Calculated properties

| Compound | Symmetry | Theory | Remark | Magnetic moment per atom [μB per atom] |
|---|---|---|---|---|
| GaNbO2 | R3m | DFT-r2SCAN | - | 0.00 |
| AgRuS3 | Pca21 | r²SCAN+rVV10 | - | 0.00 |
| Y2Fe3Os | R-3m | DFT-r2SCAN | the magnetic order is undecided | 0.00 |
| Co3ZnAl2 | P4/mmm | DFT-PBEsol | - | 0.00 |
| Mg2AsBr | R-3m | DFT-HSE06 | - | 0.00 |
| CrAgGe2 | Pbcm | DFT-r2SCAN | the magnetic order is undecided | 0.00 |
| MnMo2O4 | Fd-3m | r²SCAN+U | the magnetic order is undecided | 0.00 |
| Zr2IrSn | P21/c | DFT-r2SCAN | - | 0.00 |
| SrCaAu2As2 | Pmma | r²SCAN+rVV10 | - | 0.00 |
| ZnNiO2 | R-3m | r²SCAN+U | - | 0.00 |
| Mg3Mn2N4 | R-3m | DFT-r2SCAN | the magnetic order is undecided | 0.65 |
| Mo2MnIr9 | R-3m | r²SCAN+rVV10 | - | 0.27 |